1. β-gallia, Na_{Ga} defect, charge -2, on the Ga site with 6 O at 1.94 to 2.07 Å, atom: O with 2 Ga at 1.78 Å and 1 Na at 2.11 Å, 2.1 Å from the defect: HSE06 ΔSCF on r²SCAN geometries (remark: such values missed their lab check) O 1s core-level shift relative to the same site in the perfect crystal -1.73 eV, O 1s BE shift referenced to the mean over O sites in the pristine host -1.60 eV
2. the reaction SiCl2I* → SiClI* + Cl* on Si-terminated PtSi(011) (axes b < a < c): r²SCAN+rVV10//rev-vdW-DF2 (remark: not checked against measurements) reaction energy at infinite separation of the adsorbed species -0.38 eV